r²SCAN+D3(BJ) run on BSF (space group R3m) finished: lowest zone-center optical phonon frequency (negative if imaginary) = 250.3 1/cm, c-axis lattice thermal conductivity at 300 K = 2.586 W/(m·K), average κ_L at 300 K (isotopically pure) = 24.48 W/(m·K)